| crystal | symmetry | case | method | ΔE for the lowest-energy site swap of two unlike atoms [eV] |
|---|---|---|---|---|
| Mn<sub>2</sub>AlTe<sub>4</sub> | #227 | elements: metals | r2SCAN | 0.19 |
| lanthanum tungsten nitride | #29 | elements: metals | HSE06 | 6.39 |
| SrMg3Pt2 | P6/mmm | elements: metals | r2SCAN | 0.35 |
| Sc2Co3Al9 | C2/c | elements: metals | r2SCAN | 1.65 |
| CaF2-type platinum dialuminide | - | - | r2SCAN | 3.32 |
| MnCu<sub>2</sub>P<sub>2</sub> | #164 | elements: metals | r2SCAN | 0.92 |
| Al<sub>3</sub>BC | #160 | - | r2SCAN | 5.05 |
| delafossite CuRhO<sub>2</sub> | #166 | elements: metals | r2SCAN | 1.61 |